{"compound": "diamond cubic Si", "space_group": "Fd-3m", "system": "interstitial Ru, charge +1, spin 1/2, about D2d symmetry, nucleus: Si with 4 Si at 2.35 to 2.36 Å, 4.53 Å from the atom with the most spin, mean of 4 alike", "method": "HSE", "remark": "the isotropic part lacks core polarization", "²⁹Si A-tensor principal component of least magnitude [MHz]": -16.4, "²⁹Si hyperfine parameter A2 (principal values ordered by magnitude) [MHz]": -17.0, "largest-magnitude principal value of the ²⁹Si hyperfine tensor [MHz]": -23.4}